Simulation summary

At the Boltzmann equation in r²SCAN level, PaCoPb (F-43m) (temperature: 300) shows a directionally averaged lattice thermal conductivity κ_L at room temperature from the r2SCAN phonon BTE of 9.34 W/mK, a minimum principal component of κ_ph(300 K) from the BTE at the r²SCAN level of 9.34 W/mK, a ratio of maximum to minimum directional lattice thermal conductivity at room temperature from the Boltzmann transport equation with the r2SCAN functional of 1.00, an average frequency-normalised phonon linewidth at room temperature (Boltzmann transport, r2SCAN) of 1.50 % and a ratio of coherence conductivity κ_c to total lattice thermal conductivity κ_L at room temperature (BTE with the r2SCAN functional) of 2.00 %.
At the HSEsol level, Sn₂PbAgPt₂Th₂Tm (P3m1, trigonal) (remark: 4f levels left out) shows a theoretical min. direct gap of 1.05 eV.
At the r²SCAN+U level, the (022̄1) surface plane of Pt₂TiO₆ (platinum titanium oxide) (P321, trigonal) (remark: may be polar) shows a γ_surf of 1.8 J/m2.
According to HSEsol, CsLuHgTe₃ (cesium lutetium mercury telluride) (Cmcm, orthorhombic) has a V/N of 36 Å³ per atom.